the Co vacancy on Si-terminated fluorite CoSi2(311), ideal cut, lowest-energy termination
functional: DFT-r2SCAN
remark: not checked against measurements; the vibrations may not be converged with the k-points; a lower path may exist; a lower form of the defect may exist; may depend on the cell's size; this ideal face wouldn't be stable in equilibrium
Vineyard attempt frequency (along [0-11]): 6.3 THz

a-InGaZnO4 (6.9 OH/nm²), C atom (in C5HF6O2; bonded to O and 2 C; one of 2 alike) of reacted hexafluoroacetylacetone (enol) (split into C5HF6O2 (on Ga) and H (on O)), θ = 0.86 nm⁻²
functional: r2SCAN on r2SCAN+rVV10 geometries
remark: one small patch, and a learned potential made the glass; the surface is metastable, as it has a lower form; other products may be lower
Bader charge of C (ground state): 0.73 e
range of the initial-state C 1s shifts over the like atoms (highest less lowest): 0.11 eV

zinc blende ZnO with Ca on 50% of the cation sites, stress-free, one quasi-random Zn24Ca24O48 cell
functional: r2SCAN+rVV10
mean Bader charge of Zn: 1.24 e
mean Bader charge of Ca: 1.52 e
mean Bader charge of O: -1.38 e

reaction CH3CHC* → CH2CHC* + H* on Si-terminated ZrSi2(021) (axes c < a < b)
functional: RPBE//rev-vdW-DF2
activation barrier from the adsorbed reactant: 1.25 eV